Computed values

rVV10 gives a sheet of WSeTe (space group P6_3mc, no. 186) (1-layer-thick film) a cleavage energy of 0.48 J/m2.
DFT (LDA) predicts that a sheet of molybdenum trioxide-II (number of layers: 2) has a cleavage energy of 0.48 J/m2.
PBE+D3(BJ) predicts that a sheet of WSSe (space group P-3m1, no. 164) (number of layers: 4) has a cleavage energy of 0.57 J/m2.
PBE+D3(BJ) gives a sheet of Sn3S2Se4 (space group Cm, no. 8) (1-layer-thick film) a cleavage energy of 0.35 J/m2.
rVV10 gives a sheet of C (carbon) (space group Fmmm, no. 69) (number of layers: 3) (remark: doubtful) a cleavage energy of 0.49 J/m2.
DFT (LDA) predicts that a sheet of ordered SnS1.5Se0.5 (space group Cm, no. 8) (1-layer-thick film) has a cleavage energy of 0.22 J/m2.
rev-vdW-DF2 predicts that a sheet of PtAsF (space group P3m1) (5 layers) (remark: doubtful) has a cleavage energy of 0.98 J/m2.
SevenNet-0+D3(BJ) (machine-learned potential) gives a sheet of Sb2Te3 (space group R-3m) (1 layer) a cleavage energy of 0.43 J/m2.
r2SCAN+D3(BJ)+SOC gives a sheet of Hf2S3Se (space group Cm) (1 layer) a cleavage energy of 0.32 J/m2.
PBE+D3(BJ) predicts that a sheet of monoclinic indium monoselenide (number of layers: 2) has a cleavage energy of 0.51 J/m2.
DFT (LDA) predicts that a sheet of GeSb2Te4 (space group R3m) (1 layer) has a cleavage energy of 0.42 J/m2.
PBE+D3 gives a sheet of 2H-tin disulfide (space group P-3m1, no. 164) (number of layers: 3) a cleavage energy of 0.34 J/m2.
MACE-MPA-0+D3(BJ) (machine-learned potential) predicts that a sheet of PtSiSe2TeS (space group Cm, no. 8) (1-layer-thick film) has a cleavage energy of 0.48 J/m2.
PBE+D3(BJ) gives a sheet of ordered Sb2S1.5Te1.5 (space group Cm, no. 8) (1-layer-thick film) a cleavage energy of 0.45 J/m2.
PBE+D3(BJ) predicts that a sheet of TiSn2S4Se2 (space group C2/m) (1 layer) has a cleavage energy of 0.38 J/m2.
PBE+D3(BJ) predicts that a sheet of BiSbSe2Te (space group R3m) (3 layers) has a cleavage energy of 0.43 J/m2.
r2SCAN+D3(BJ) predicts that a sheet of AlSe (space group C2/m) (1 layer) has a cleavage energy of 0.22 J/m2.
PBE+D3(BJ) predicts that a sheet of TaInS2Se2 (space group Pm, no. 6) (1-layer-thick film) has a cleavage energy of 0.37 J/m2.
DFT (LDA) predicts that a sheet of HfTaSe4 (space group P2/m) (1 layer) has a cleavage energy of 0.38 J/m2.
r2SCAN+D3(BJ) gives a sheet of SnHf2S6 (space group C2/m, no. 12) (1-layer-thick film) a cleavage energy of 0.30 J/m2.
DFT (LDA) gives a sheet of LaOI (lanthanum oxyiodide) (space group P4/nmm, no. 129) (1-layer-thick film) a cleavage energy of 0.16 J/m2.
PET-OMAD-S+D3(BJ) (machine-learned potential) gives a sheet of AlGaO3 (space group R3m, no. 160) (number of layers: 2) (remark: doubtful: the reference from which the result counts may be unsound) a cleavage energy of 1.25 J/m2.
DFT (LDA) gives a sheet of beta-HfNBr (space group R-3m) (1 layer) a cleavage energy of 0.16 J/m2.
PBE+D3(BJ) predicts that a sheet of MoSSe (space group Cm, no. 8) (number of layers: 2) has a cleavage energy of 0.58 J/m2.